Formula & Space group & Case & Functional & Remark & Result \\
\hline
RuCuPt₃Al₂ & I4mm & - & GGA-PBEsol & - & density of states within about 0.4 eV of the Fermi level 0.713 states/eV per atom; energy of mixing from RuCu4Al2 and RuPt4Al2 in the I4mm structure -112.1 meV/atom \\
Y₂InN & R3̄m & C-on-N substitution (CN), substitution level 1/7 & GGA-PBEsol & - & density of states within about 0.4 eV of the Fermi level 0.593 states/eV per atom \\
Ru₈GeSi₇ & P4/mmm & neutral Si-site vacancy (VSi) (site 4 of 5), supercell of 32 atoms & HSE & - & density of states within about 0.4 eV of the Fermi level 0.165 states/eV per atom \\
ScHf3Te8 & C2/m & neutral N interstitial, 24-atom cell & rev-vdW-DF2 & - & density of states within about 0.4 eV of the Fermi level 0.376 states/eV per atom \\
TiMoAl₆ & P4/mmm & Hg-on-Al substitution (HgAl) (next to 8 Al and 4 Ti), substitution level 1/24 & SCAN & - & density of states within about 0.4 eV of the Fermi level 0.307 states/eV per atom \\
BaPtSi₃ & I4mm & neutral Si-site vacancy (VSi) (5-fold site), supercell of 25 atoms & GGA-PBEsol & - & density of states within about 0.4 eV of the Fermi level 0.334 states/eV per atom \\
Pt₂Pd₇ & P3̄1m & neutral Pd-site vacancy (VPd) (next to 10 Pd and 2 Pt), supercell of 27 atoms & r²SCAN & - & density of states within about 0.4 eV of the Fermi level 1.561 states/eV per atom \\
Pt2GeSi & Pmc21 & - & r2SCAN+SOC & - & density of states within about 0.4 eV of the Fermi level 0.253 states/eV per atom \\
SrCa₃Au₆Ag₂ & F222 & - & r²SCAN & - & density of states within about 0.4 eV of the Fermi level 0.333 states/eV per atom \\
Cu₅Si & Cm & neutral Cu-site vacancy (VCu) (site 1 of 5), supercell of 36 atoms & DFT-LDA & - & density of states within about 0.4 eV of the Fermi level 0.301 states/eV per atom \\
Ge₄Bi₃InTe₁₀ & Pm & neutral antisite Ge on the Te sublattice (GeTe) (site 10 of 10), supercell of 36 atoms & r²SCAN & doubtful: the average over energy may be far from the value at the Fermi level itself, and can even change the other way & density of states within about 0.4 eV of the Fermi level 0.254 states/eV per atom \\
Hf2AsP & P63/mmc & neutral As-on-P antisite, 32-atom cell & SOGGA11 & - & density of states within about 0.4 eV of the Fermi level 0.275 states/eV per atom \\